Calculated properties

1. ditungsten boride [I4/mcm], selenium-for-boron substitution, 1 of 8 replaced: SevenNet-0 (machine-learned potential) substitution energy 3.89 eV